MgBeZn₂Te₄(112̄0) surface (space group No. 156), 4.2 Å film / HISS / calculated minimum vertical band gap: 4.084 eV
Pd₂AgZn₆(101̄0) surface (space group No. 189), 12.8 Å film / GGA-PBEsol / vacuum work function: 4.7 eV
SrRhO₆I(112̄0) surface (space group No. 149), 5.2 Å film / BEEF-vdW (remark: doubtful: it includes the strain energy of another functional's geometry) / surface formation energy: 0.7 J/m²
SrW₂O₆(010) surface (space group No. 12), 8.8 Å film / DFT-LDA / valence band maximum below the vacuum level: 6.2 eV
Ca2Pt4ZnSn3 (space group C222) / DFT-LDA / electronic DOS in a window of about ±0.4 eV centered on the Fermi energy: 0.505 states/eV per atom
Zr₂PdSi₂(100) surface (space group No. 71), 3.8 Å film / HSE / calculated band gap: 0.0 eV
SnSSe (space group No. 15), freestanding sheet, 3 layers / HISS / calculated minimum vertical band gap: 2.235 eV / mh* (harmonic average over directions): 0.629 mₑ
TlCdSb, (010)-cut slab, about 10 Å thick, with Na for the outermost Tl / r²SCAN / EA: 3.3 eV
B₂PSb(112̄0) surface (space group No. 160), 6.9 Å film / HSE / valence band maximum below the vacuum level: 5.5 eV
MgZr₃N (space group No. 47) / DFT-LDA / electronic DOS in a window of about ±0.4 eV centered on the Fermi energy: 0.659 states/eV per atom
HgGaTeI, freestanding sheet / WC (remark: doubtful) / valence band maximum below the vacuum level: 5.5 eV
CsCdVCl₆ (space group No. 149), neutral Hᵢ, 27-atom cell / TASK / net spin magnetic moment per cell: 7 μ_B / maximum local spin moment: 2.435 μ_B
Cu₂AlBSe₄ (space group No. 82), Ni(B), 1 in 4 / PET-OMat-S (machine-learned potential) / substitutional energy: -0.1 eV
VPd₁₄Ga (space group No. 123), neutral vanadium-on-palladium antisite defect (site 5 of 5), 32-atom cell, from the pure elements / HSE (remark: doubtful: it includes the strain energy of another functional's geometry) / formation energy: -1.2 eV
SrLaAgSe₃(100) surface (space group No. 11), 15.3 Å film / r²SCAN / calculated minimum vertical band gap: 1.634 eV
MnSe₂O₅(001) surface (space group No. 15), 5.1 Å film / MACE-MPA-0 (machine-learned potential) / surface formation energy: 0.2 J/m²
MgPtSn(101̄0) surface (space group No. 189), 10.7 Å film / HSE / vacuum work function: 4.5 eV
Au₃Ag₂Sn₂(100) surface (space group No. 12), 9.9 Å film / HSE / calculated band gap: 0.0 eV
Fr₃KBr₄ (space group No. 65) / MS0 / ΔHf: -1.9 eV per atom
MoWPt6Cu4 (space group I4/mmm) / EAM (force field) / S-wave velocity of the polycrystalline material: 1.698 km/s / elastic Debye temperature θD: 237.1 K
Ca₁₀InHg₅ (space group No. 67), far pair / r2SCAN+SOC / electronic DOS in a window of about ±0.4 eV centered on the Fermi energy: 0.799 states/eV per atom
Pt₂Se₃Te (space group No. 12), freestanding sheet, 3 layers / mTASK / EA: 4.2 eV
Rh5NiAl4 (space group P4/mmm), (110) surface, 4.2 Å film / GGA-PBEsol / surface formation energy: 2.2 J/m²
ZrTi₃V₈ (space group No. 156), Fe(V) (site 1 of 4), 1 in 24 / HSE / electronic DOS in a window of about ±0.4 eV centered on the Fermi energy: 0.979 states/eV per atom
Rh3Cu5 (space group R-3m), neutral N interstitial, 32-atom cell / optPBE-vdW / electronic DOS in a window of about ±0.4 eV centered on the Fermi energy: 0.788 states/eV per atom
MgBeZn2O4 (space group I-42m) / GGA-PBEsol / bulk modulus B: 153 GPa
BaCaMo₂O₈ (space group No. 82) / r²SCAN (remark: doubtful) / mh* (harmonic average over directions): 2.554 mₑ
In₅Ga₃Te₂Se₄S₂ (space group No. 6) / r2SCAN+D3(BJ) / mh* (harmonic average over directions): 0.271 mₑ / ΔE_mix vs. P2/m Ga₄TeSe₂S and P2/m In₄TeSe₂S: 13.18 meV/atom
Ga8P2As3Sb3 (space group P3m1), neutral Sb-on-As antisite (site 2 of 3), 48-atom cell, from the pure elements / PET-MAD-S 1.6 (machine-learned potential) / formation energy: 0.5 eV
La₂AuGe(110) surface (space group No. 123), 7.7 Å film / GGA-PBEsol / electronic DOS in a window of about ±0.2 eV centered on the Fermi energy: 0.892 states/eV per atom
Cs5CuAs2 (space group R-3m), (10-10) surface, 5.3 Å film / r²SCAN / surface formation energy: 0.2 J/m²
GaAlAsSb (space group No. 8) / r²SCAN / length of lattice vector a: 18.17 angstrom / b-axis lattice constant: 4.187 angstrom / unit-cell edge length c: 8.372 angstrom